Simulation summary

With a test of r2SCAN's magnetic order (no splitting calculated), we obtain for NiVO(PO4) in C2/c a mean altermagnetic splitting in HSE06 of 0.000 eV.
Calculations on Dy2ZnSb4 in P-4m2 with DFT (r2SCAN) yield a formation energy of -0.8 eV/atom.